Simulation summary

DFT-LDA predicts that a neutral Al-on-Ge antisite in GeAl2O4 (Ama2) (42-atom cell) has a net spin moment of the cell of 1 μB and a largest spin moment on one atom of 0.860 μB. HISS gives S substituting for I in a sheet of Au2BrI (1 in 9) (remark: doubtful) an electron affinity of 4.67 eV.